First-principles data

Within Boltzmann equation in r²SCAN, monoclinic HfMoO4 (space group C2/m, #12) (temperature: 600) (remark: without scattering by electrons) is found to have a κ_l,avg (600 K, phonon BTE, r2SCAN) of 3.44 W/(m·K), a smallest eigenvalue of the κ_L tensor at 600 K (r2SCAN-BTE) of 2.31 W/(m·K) and a κ_L,max/κ_L,min at 600 K (r2SCAN, BTE) of 1.91.

Within Boltzmann equation in r²SCAN, elemental silicon (temperature: 600) is found to have a κ_l,avg (600 K, phonon BTE, r2SCAN) of 67.38 W/(m·K), a smallest eigenvalue of the κ_L tensor at 600 K (r2SCAN-BTE) of 67.38 W/(m·K), a κ_L,max/κ_L,min at 600 K (r2SCAN, BTE) of 1.00 and a mean fractional phonon linewidth at T = 600 K from r²SCAN Boltzmann transport calculations of 0.69 %.

monoclinic SrP3 (space group C2/m, #12) (temperature: 600) was studied in Boltzmann equation in r²SCAN, where its κ_l,avg (600 K, phonon BTE, r2SCAN) equals 1.42 W/(m·K), its smallest eigenvalue of the κ_L tensor at 600 K (r2SCAN-BTE) equals 1.16 W/(m·K), its κ_L,max/κ_L,min at 600 K (r2SCAN, BTE) equals 1.43, its mean fractional phonon linewidth at T = 600 K from r²SCAN Boltzmann transport calculations equals 3.34 % and its off-diagonal share of the lattice thermal conductivity at 600 K from r2SCAN Boltzmann transport equals 15.22 %.

Within Boltzmann equation in r²SCAN+rVV10, zinc-blende BeSe (space group F-43m) (temperature: 600) is found to have a κ_l,avg (600 K, phonon BTE, r2SCAN) of 53.83 W/(m·K), a smallest eigenvalue of the κ_L tensor at 600 K (r2SCAN-BTE) of 53.83 W/(m·K), a κ_L,max/κ_L,min at 600 K (r2SCAN, BTE) of 1.00, a mean fractional phonon linewidth at T = 600 K from r²SCAN Boltzmann transport calculations of 0.64 % and an off-diagonal share of the lattice thermal conductivity at 600 K from r2SCAN Boltzmann transport of 0.39 %.